compound	system	theory	remark	result
dissociation of adsorbed Ru(CH$_3$C(O)CHC(CH$_2$)O)(acac) into Ru(acac)* and CH$_3$C(O)CHC(CH$_2$)O* on Ru(10$\bar{1}$5)	acac: acetylacetonate	RPBE//rev-vdW-DF2	-	activation energy from the adsorbed reactant 1.22 eV
SiF₂I₂* → SiFI₂* + F* on the Si-terminated (101̄1) surface of hexagonal MoSi₂	-	RPBE//rev-vdW-DF2	the reactant is unbound in this method, so this means little	activation energy from the adsorbed reactant 1.06 eV
elementary step SiBr$_2$N(CH$_3$)$_2$* + * → SiBrN(CH$_3$)$_2$* + Br* on C54-TiSi$_2$(111) with Si termination	-	RPBE//rev-vdW-DF2	-	activation energy from the adsorbed reactant 0.50 eV
Al(CH₃)Cl₂* → AlCl₂* + CH₃* on Al/Co-terminated CoAl(110)	-	optB88-vdW//rev-vdW-DF2	the same calculation in rev-vdW-DF2 missed its lab check	activation energy from the adsorbed reactant 0.60 eV; E$_{TS}$ − E(gas-phase reactant) -1.17 eV